Calculated properties

Formula  Symmetry  Case  Method  Remark  Result
4H-carborundum  P63mc  F_C-As_Si pair, most stable geometry for each charge state  HSE06 hybrid DFT  not checked against measurements  change in defect formation energy at -1.5% volumetric strain under hydrostatic deformation, charge state +1, Fermi level at the VBM 191 meV; change in defect formation energy at +1.5% volumetric strain under hydrostatic deformation, charge state +1, Fermi level at the VBM -190 meV; ΔE_form (+2% biaxial strain, (001) plane, q = +1, EF at VBM) -485 meV; formation energy at -1% strain under [100] uniaxial stress relative to the unstrained crystal, charge state +1, energetically most favourable orientation, Fermi level at the valence band maximum 140 meV; formation energy at +1% strain under [100] uniaxial stress relative to the unstrained crystal, charge state +1, energetically most favourable orientation, Fermi level at the valence band maximum -95 meV
w-aluminium nitride  -  Pb_Al defect, defects of charge -1 at 1×10²⁰ cm⁻³, 300 K, single-mode relaxation time approximation, no scattering by free electrons or holes  PBEsol (partly with r2SCAN force constants) + T-matrix and Boltzmann transport  the same calculation in r2SCAN missed its lab check on dopants that give free carriers; the defect's scattering is probably a little low  frequency below which phonons contribute 50% of κL 6.9 THz; MFP at the 50% point of the phonon thermal conductivity accumulation function 38 nm
bare RuAl(110)  -  surface Al atom (bonded to 6 Ru and 3 Al, and to N of the adsorbate; 0.2 Å above the adsorbate-free surface's top heavy atom) beside intact adsorbed ZrCp(NMe2)3, coverage 1.00 per nm²  r2SCAN ΔSCF on r2SCAN+rVV10 geometries  its lab check passed, but had no case like this; its calibration, in a metal, may not carry over  Fermi-referenced Al 2p3/2 XPS binding energy calibrated to a single measured peak 72.24 eV
tantalum monocarbide (TaC)  Fm-3m  coherent (111) twin boundary with cations at the boundary plane  r2SCAN meta-GGA  rough  dilatation normal to the fault plane 0.06 Å
low-density a-InGaZnO4 (ρ = 5.24 g/cm³)  -  O atom (bonded to 2 In and 1 Ga; 2.87 Å from the defect) at an O vacancy (charge 0; the missing O was bonded to 2 In and 1 Zn; nearest metals In at 1.8 Å, Zn at 2.1 Å, In at 2.5 Å, Ga at 3.1 Å and Ga at 3.6 Å)  HSE06 on r2SCAN geometries  such values missed their lab check; a learned potential made the glass  ¹⁷O C_Q 5.96 MHz
gas-phase dissociation ZrCp2Me2⁺ → ZrCpMe2 + Cp⁺  -  -  ωB97M-V//ωB97X-D3(BJ)  not checked against measurements  0 K dissociation energy 4.97 eV
one zinc atom on an unsupported 1T-phase SnS2 monolayer with one sulfur vacancy on the upper side  -  at the saddle point for penetration through the sheet  r2SCAN+rVV10  -  ΔE_def(sheet) 2.34 eV
slab model of the monoclinic HfO2 (-101) surface (P21/c, free-standing, 8 cation layers)  -  with 1 NH in place of 1 O per face in a 35 Å² surface unit cell  one-shot HSE06 on r2SCAN+rVV10 orbitals and geometries  not checked against measurements; sensitive to the arrangement of H  change in ionization potential relative to the bare film (from the bulk VBM, averaged over both surfaces) -0.64 eV
amorphous In-Ga-Zn-O (In:Ga:Zn = 10:1:1)  -  O atom (neighbours In at 2.11 Å (which has 6 O), In at 2.12 Å (4 O), Zn at 2.13 Å (4 O), In at 2.28 Å (3 O); 3.35 Å from the defect) at an O vacancy (charge 0; the missing O was bonded to 3 In; nearest metals In at 1.3 Å, In at 1.9 Å, In at 2.5 Å, In at 3.6 Å and In at 3.6 Å), broadened by 1 eV, energy scale aligned to the experimental peak of ZnO  r2SCAN with a full core hole  not checked against measurements; a learned potential made the glass; includes a lasting rearrangement of the glass  absolute height of the 1st of 2 peaks in the oxygen K-edge absorption spectrum 1.08 Mb; X-ray absorption cross-section σ at the 2nd of 2 O K-edge peaks 0.71 Mb
the reaction Cu(dmap)2* → Cu(dmap)* + dmap* on Al-terminated θ-CuAl2(001) precovered with 1.6 dmap per nm²  -  1.83 nm² cell, dmap: 1-dimethylamino-2-propoxide  RPBE//rev-vdW-DF2  the layer rearranges into a higher form than its reference, and a lower one may exist; the surface itself rearranges; the barrier may be far too high, as the top wasn't joined to the reactant; no saddle, as the path falls straight to the products  ΔE_max of the proposed path vs. adsorbed reactant 1.75 eV
bixbyite indium sesquioxide  -  Br_i migration, path: the lowest for long-range travel, charge +1  r2SCAN meta-GGA  not checked against measurements  migration energy barrier 1.10 eV
amorphous In-Ga-Zn oxide (In:Ga:Zn = 5:1:6)  -  O atom (bonded to 1 In, 1 Ga and 1 Zn; 2.96 Å from the defect) at an O vacancy holding one H (charge +1; as H on metal; the missing O was bonded to 1 In, 1 Ga and 1 Zn; nearest metals Ga at 1.8 Å, In at 2.0 Å, Zn at 2.8 Å, In at 3.4 Å and Zn at 3.7 Å)  HSE06 on r2SCAN geometries  such values missed their lab check; a learned potential made the glass  ¹⁷O C_Q 4.12 MHz
Σ11 (113)[1-10] symmetric tilt grain boundary in fcc Cu  -  loaded normal to the GB at 0 K, lateral dimensions fixed, 22-site bicrystal, minimum width 2.5 Å, GB spacing 12 Å, 450 eV cutoff, strain relative to the clean bicrystal length, tension positive  r2SCAN meta-GGA  not fully relaxed  normal stress under 21.75% tensile strain 15.6 GPa; normal stress under 22.5% tensile strain 15.2 GPa; normal stress under 24% tensile strain 15.3 GPa
Ti–Hg pair (neutral atoms, isolated)  -  collision treated classically, repulsive wall only, lowest state found, as a function of relative translational energy  scalar-relativistic LDA  not checked against measurements  momentum-transfer cross section at 100 eV 4.54 Å²; momentum-transfer cross section at 300 eV 2.84 Å²; momentum-transfer cross section at 1000 eV 1.58 Å²; momentum-transfer cross section at 3000 eV 0.850 Å²
interstitial O in amorphous In-Ga-Zn oxide (In:Ga:Zn = 2:3:1)  -  at a site where it rests at charge 0 as a peroxide ion, with O bonded to In at 2.16 Å, In at 2.26 Å, and O bonded to In at 2.16 Å, In at 2.24 Å  r2SCAN meta-GGA  a learned potential made the glass; not checked against measurements, and a related check on crystals missed; one site in one model  (0/-2) defect level above the top of the valence band 0.41 eV
Al ad-cluster of 2 atoms on Si(111) with full H termination, one H to each top Si atom  -  minimum-energy configuration found, non-reacted with the surface  HSE06+D3(BJ)//r2SCAN+rVV10  the same calculation in r2SCAN+rVV10 missed its lab check; rests on an intact structure that is metastable against reacting with the surface; the program warned about an electronic state  per-atom dissociation energy of the supported cluster into isolated adatoms 0.34 eV; ΔE for detaching one adatom to infinite separation on the surface 0.68 eV